Computed values

magnesium zinc tin oxide MgZnSn2O6 [R3] by PBE -> unit-cell edge length a 5.350 Å, c-axis length 14.30 Å, theoretical density 5.943 g/cc, mean distance to the closest neighbouring atom 2.060 Å